First-principles data

* Pca2_1 Hf$_{0.5}$Zr$_{0.5}$O$_{2}$ (101) slab in vacuum (10 cation layers), polar axis c, Hf and Zr in alternate planes, bare: r2SCAN+rVV10 (remark: not checked against measurements; includes the effect of the field from its faces' net charge) excess stress per surface in the direction of the 5.04 Å cell edge (positive values tensile) -3.67 N/m, surface excess stress per side of the slab, at right angles to the 5.04 Å cell axis (negative if compressive) 1.42 N/m, absolute in-plane excess shear stress per surface parallel to the 5.04 Å cell edge 0.24 N/m